## elementary step Mo(CH₃)F₅* + H* → MoF₅* + CH₄* on Mo(110)
harmonic transition-state theory on RPBE//rev-vdW-DF2 results
remark: only an estimate, as no saddle converged; a reactant or product has no intact minimum
log10 kb (s⁻¹ per site, unit coverages) at 300 °C: -11.6

## splitting of Ti(C₂H₅)Br₃* into TiBr₃* and C₂H₅* on the Al₃Ti(110) surface with aluminum as the outermost layer
harmonic transition-state theory on r2SCAN+rVV10//rev-vdW-DF2 results
remark: the same calculation in rev-vdW-DF2 missed its lab check on barriers; may include the slab's own magnetism; the program warned about an electronic state
log10 kb (s⁻¹ per site, unit coverages) at 300 °C: 10.0

## Zn(C₂H₅)Cl* → ZnCl* + C₂H₅* on Ni(111)
harmonic transition-state theory on RPBE//rev-vdW-DF2 results
remark: only an estimate, as no saddle converged; a reactant or product has no intact minimum
log10 kb (s⁻¹ per site, unit coverages) at 300 °C: 5.1

## Al(CH₃)₃I* + Cu* -> Al(CH₃)₂I* + Cu(CH₃)* step on the Al-terminated θ-CuAl₂(001) slab
harmonic transition-state theory on optB88-vdW//rev-vdW-DF2 results
remark: the same calculation in rev-vdW-DF2 missed its lab check on barriers; only an estimate, as no saddle converged
log10 kb (s⁻¹ per site, unit coverages) at 300 °C: 1.0

## reaction Ti(cyclo[CCHCHCHCH])* → Ti* + cyclo[CCHCHCHCH]* on Si-terminated C54-TiSi2(111) precovered with 2.2 Ti(Cp) per nm², periodic surface cell of 1.82 square nanometres
harmonic transition-state theory on RPBE//rev-vdW-DF2 results
remark: the program warned about an electronic state; only an estimate, as no saddle converged
log10 kb (s⁻¹ per site, unit coverages) at 300 °C: 8.9

## reaction cyclo[CH(SiH3)CHCHCHCH]* → (Cp)* + SiH3* on Sc/Si-terminated ScSi(010) (axes c < a < b)
harmonic transition-state theory on optB88-vdW//rev-vdW-DF2 results
remark: the same calculation in rev-vdW-DF2 missed its lab check on barriers
log10 kb (s⁻¹ per site, unit coverages) at 300 °C: 1.2
log10 of the fraction of gas-phase collisions with the surface that lead to reaction at 300 °C: 0.0

## the reaction Ir(cyclo[CH2CHCHCHCHCH])(MeCp)* → Ir(MeCp)* + cyclo[CH2CHCHCHCHCH]* on Ir(211)
harmonic transition-state theory on RPBE//rev-vdW-DF2 results
remark: an earlier saddle may be higher
log10 kb (s⁻¹ per site, unit coverages) at 300 °C: 4.2

## NH₃ + O → NH₂ + OH reaction with all species adsorbed on Co/Si-terminated CoSi(100)
harmonic transition-state theory on RPBE//rev-vdW-DF2 results
log10 kb (s⁻¹ per site, unit coverages) at 300 °C: 5.6

## O₂(ads) → 2 O(ads) on Ru(0001) covered with 2.9 C₂H₅ nm⁻², periodic surface cell of 1.02 square nanometres
harmonic transition-state theory on optB88-vdW//rev-vdW-DF2 results
remark: the same calculation in rev-vdW-DF2 missed its lab check on clean surfaces' barriers; the layer rearranges into a higher form than its reference, and a lower one may exist; the search may have missed a lower arrangement of the layer; no saddle, as the path falls straight to the products
log10 kb (s⁻¹ per site, unit coverages) at 300 °C: -19.4

## Co(CH₂CCH₂)(CO)₂* → Co(CO)₂* + CH₂CCH₂* on Co(0001)
harmonic transition-state theory on r2SCAN+rVV10//rev-vdW-DF2 results
remark: the same calculation in rev-vdW-DF2 missed its lab check on barriers; the program warned about an electronic state; its magnetic state may differ from rev-vdW-DF2's
log10 kb (s⁻¹ per site, unit coverages) at 300 °C: 11.3

## surface step Al(CH₃)₃* + TaCl₅* → Al(CH₃)₃Cl* + TaCl₄* on the aluminum-terminated (110) face of Al₃Ta
harmonic transition-state theory on rev-vdW-DF2 results
remark: this method missed its lab check on barriers; the program warned about an electronic state; further bonds break past the saddle
log10 kb (s⁻¹ per site, unit coverages) at 300 °C: 0.4

## (CH₃)₃CN ligand loss from Mo((CH₃)₃CN)(NH₂)* to give Mo(NH₂)* and (CH₃)₃CN* on the Mo/N-terminated β-Mo₂N(001) surface
harmonic transition-state theory on rev-vdW-DF2 results
remark: this method missed its lab check on barriers
log10 kb (s⁻¹ per site, unit coverages) at 300 °C: 7.5